| Crystal | Space group | Case | Method | Remark | Result |
|---|---|---|---|---|---|
| CoAl | Pm-3m | under [211] uniaxial tensile stress | DFT-r2SCAN | run without spin, though a magnetic state lies lower at the highest stress | transverse strain perpendicular to the loading direction and to [01-1] at 15% tensile strain -0.9 %; transverse strain perpendicular to the loading direction and to [01-1] at 17.5% tensile strain -0.9 %; transverse strain perpendicular to the loading direction and to [01-1] at 20% tensile strain -0.8 %; transverse strain perpendicular to the loading direction and to [01-1] at 22.5% tensile strain -0.6 % |
| α-cristobalite SiO2(101) with 4.9 single silanols per nm² | - | reaction O-Y(MeCp)2* + O3 → O-Y(MeCp)(MeCpO3)* (oxidant's insertion; following O-H* + Y(MeCp)3 → O-Y(MeCp)2* + MeCpH; the grafted Y is bonded to one O and one OH of the surface), 1.63 nm² cell | transition-state theory on RPBE//r2SCAN+rVV10 | not checked against measurements; one determinant describes ozone poorly | base-10 logarithm of the per-site rate (s⁻¹, per free site) of barrier crossing from the gas at 1 Torr and 100 °C 0.2; base-10 logarithm of the per-site rate (s⁻¹, per free site) of barrier crossing from the gas at 1 Torr and 200 °C 0.3; base-10 logarithm of the per-site rate (s⁻¹, per free site) of barrier crossing from the gas at 1 Torr and 300 °C 0.4; base-10 logarithm of the per-site rate (s⁻¹, per free site) of barrier crossing from the gas at 1 Torr and 400 °C 0.5 |
| 6-layer stack of BN in Ab Bc Ca Bc Ab Bc stacking | - | stacking written from the bottom layer up, anion sites capitalized | rev-vdW-DF2 | not checked against measurements | interlayer gap d between layers 1 and 2 from the bottom, measured between facing atomic planes 3.272 Å; interlayer gap d between layers 2 and 3 from the bottom, measured between facing atomic planes 3.261 Å; interlayer gap d between layers 3 and 4 from the bottom, measured between facing atomic planes 3.260 Å; interlayer gap d between layers 4 and 5 from the bottom, measured between facing atomic planes 3.258 Å; interlayer gap d between layers 5 and 6 from the bottom, measured between facing atomic planes 3.269 Å |
| alpha-Al2O3 | R-3c | Ga on Al's site next to Zr on Al's site, charge +1, atom: Zr with 6 O at 1.99 to 2.14 Å, part of the defect | r2SCAN ΔSCF | such values missed their lab check, which had only other elements | Zr 3d core-level binding energy shift relative to substitutional Zr on the Al site in charge state +1 -0.04 eV; initial-state component of the Zr 3d XPS chemical shift, referenced to zirconium substituting for aluminum in the +1 charge state -0.04 eV; final-state screening term in ΔE_B(Zr 3d) relative to Zr_Al(q = +1) 0.00 eV |
| O vacancy occupied by a single H atom in amorphous In-Si-Zn-O (In:Si:Zn = 3:1:2) | - | E_F = E_C, with ½O2 and ½H2 as reference states | HISS | a learned potential made the glass; not checked against measurements | standard deviation of the defect formation energy across sites (q = +1) 0.37 eV |
| non-crystalline In–Ga–Zn oxide with [In]:[Ga]:[Zn] = 5:1:6 | - | In atom (bonded to 5 O; 2.65 Å from the defect) at an O vacancy holding one H (charge -1; as H on metal; the missing O was bonded to 3 In and 1 Zn; nearest metals Zn at 1.7 Å, In at 1.9 Å, In at 2.7 Å, Zn at 3.1 Å and In at 3.2 Å) | DFT-r2SCAN | not checked against measurements; a learned potential made the glass; metals trap two of the electrons, and in HSE06 such forms are almost never as stable as charge +1; without the cell's charged background, about 0.2 eV higher per unit of positive charge; with the core hole its sign may differ | initial-state ΔBE(In 1s) vs. the In mean in the defect-free film 0.19 eV; ΔE_B(In 1s, initial state) with respect to the same site in the defect-free cell -0.23 eV |
| isolated Cu_ad on Ru(0001) with a 1/4 ML N adlayer | - | - | DFT-PBEsol | the added element's arrangement is assumed | adatom–N bond length (shortest) at the most stable site 1.93 Å; Bader charge at the most stable site 0.35 e |
| bond scission in CH3OH* to give CH3* and OH* on Mo(110) with a pre-existing CH2CHCH2 adlayer of density 2.7 nm⁻² | - | supercell area of 1.12 nm² | RPBE//rev-vdW-DF2 | not checked against measurements | reaction energy at infinite separation of the adsorbed species -1.38 eV |
| ZrSi2 | Cmcm | Rh on Si's site, the lowest of the inequivalent sites | RPBE on r2SCAN geometries | not checked against measurements | solution energy of Rh relative to bulk Rh and bulk Si -0.45 eV |
| hydroxylated monoclinic HfO2(001), with 7.6 bridging OH per nm² | - | surface O atom (bonded to 2 Hf, and to B of the adsorbate; 0.1 Å below the adsorbate-free surface's top heavy atom) beside intact adsorbed BCl3, coverage 0.95 per nm² | r2SCAN on r2SCAN+rVV10 geometries | - | ground-state q_Bader(O) -1.49 e; Bader charge on core-ionised O, counting the hole's positive charge -0.89 e |
| gas-phase dissociation Ti(OMe)4(OMe2) → Ti(OMe)4 + Me2O | - | - | r2SCAN-D4//ωB97X-D3(BJ) | not checked against measurements | bond dissociation energy at 0 K 0.37 eV |
| amorphous oxide of Ga and Zn in the atomic ratio 2:1 | - | Ga atom (with a share of the trapped electrons; neighbours O at 1.88 and 1.89 Å; nearest metal Ga at 2.59 Å; 4.17 Å from the defect) at interstitial H (charge -1; as a hydroxyl; nearest metals Ga at 2.2 Å, Ga at 2.2 Å, Zn at 2.4 Å, Ga at 2.9 Å and Ga at 3.1 Å) | HSE06 ΔSCF on r2SCAN geometries | not checked against measurements; a learned potential made the glass; metals trap two of the electrons; without the cell's charged background, about 0.2 eV higher per unit of positive charge | XPS chemical shift ΔE_b of the Ga 2p level relative to its mean in the defect-free film -0.32 eV |
| ZrO2:(Zn,W) in the polar Pca2₁ phase, on 3.12% and 3.12% of cation sites respectively | - | zero external stress, single Zr30ZnWO64 SQS cell, concerted ferroelectric switching by O migration across the cation layers via Pbcm | HSE06 on r2SCAN+rVV10 geometries | not checked against measurements | ferroelectric switching energy barrier 159.8 meV per formula unit |
| zinc-blende GaAs | - | C_As-V_Ga complex, M_tot = 2 μ_B at q = -2, M_tot = 1 μ_B at q = -3 | DD-r2SCAN + one-dimensional multiphonon theory with HSE06 coupling | the pair isn't bound at some charges; other routes probably dominate; such values missed their lab check badly, and real capture can be far faster | direct multiphonon electron capture cross-section at 300 K, charge state -2 2.6e-20 cm² |
| amorphous oxide of Ga and Zn in the atomic ratio 1:2 | - | O atom (bonded to 2 Ga and 2 Zn; 2.99 Å from the defect) at an O vacancy (charge 0; the missing O was bonded to 3 Ga; nearest metals Ga at 1.4 Å, Ga at 1.7 Å, Ga at 2.4 Å, Zn at 3.4 Å and Zn at 3.7 Å) | HSE06 on r2SCAN geometries | such values missed their lab check; a learned potential made the glass; includes a lasting rearrangement of the glass | nuclear quadrupole coupling constant C_Q of ¹⁷O -3.52 MHz |
| zircon-type HfSiO4 | - | point defect Mn_Hf, charge -1, spin 2, about C2v symmetry, nucleus: O with 1 Si at 1.60 Å and 1 Hf at 2.01 Å, 2.58 Å from the atom with the most spin, mean of 2 alike | r2SCAN on HSE06 geometries | - | C_Q(¹⁷O) -3.18 MHz; integrated spin magnetization in the atom's Voronoi volume 0.025 electrons |